First-principles data

crystal, space group, case, functional, result
PtPdNi2, C2/m, "+2% uniaxial strain along [100], other dimensions held", DFT-PBEsol, mean distance to the closest neighbouring atom 2.612 angstrom; minimum distance from Pd to its nearest neighbors 2.635 angstrom; distance from Pd to its farthest first-shell neighbor 2.667 angstrom
Hf3WO8, #12, lattice fixed to that of WTi3O8, DFT (r2SCAN), mean distance to the closest neighbouring atom 1.977 angstrom; mean bond length between the Hf site and its 6 nearest neighbours 2.016 angstrom
HfSiC2, #186, lattice fixed to that of TiSiC2, DFT-PBE, mean distance to the closest neighbouring atom 1.906 angstrom; mean bond length between the Hf site and its 4 nearest neighbours 2.071 angstrom
AgGaSeTe, P4mm, on the lattice of NaGaSeTe, DFT (r2SCAN), mean distance to the closest neighbouring atom 2.841 angstrom; mean bond length between the Ag site and its 13 nearest neighbours 3.293 angstrom
PtCoSi2, #26, "+2.25% equibiaxial strain in (001), other strain components zero", DFT-PBEsol, mean distance to the closest neighbouring atom 2.323 angstrom; minimum distance from Si to its nearest neighbors 2.293 angstrom; distance from Si to its farthest first-shell neighbor 2.772 angstrom
cubic CsO4Cl, -, "+1% uniaxial deformation along [110], cell otherwise fixed", DFT-PBE, mean distance to the closest neighbouring atom 1.791 angstrom; minimum distance from Cl to its nearest neighbors 1.466 angstrom; distance from Cl to its farthest first-shell neighbor 1.467 angstrom
Sn2AgCo, #31, lattice fixed to that of CoAgGe2, DFT-PBEsol, mean distance to the closest neighbouring atom 2.450 angstrom; mean bond length between the Sn site and its 8 nearest neighbours 2.640 angstrom
VCl2, C2/m, +3% shear strain between [010] and [001], PBE+D3(BJ), mean distance to the closest neighbouring atom 2.447 angstrom; minimum distance from Cl to its nearest neighbors 2.447 angstrom; distance from Cl to its farthest first-shell neighbor 2.460 angstrom